DFT results

According to transition-state theory on r2SCAN+rVV10, Mo(CO)6 adsorbed on dried a-SiO2 substrate with strained Si exposed at the surface and free OH at 1.4 groups/nm² (10 Pa gas pressure, 1.45 nm² cell) (remark: not checked against measurements; one patch of a glass that a learned potential made; the slab has a lower form) has a log10(θ) at adsorption-desorption equilibrium for the intact molecule, 250 °C, reactions ignored of -7.6.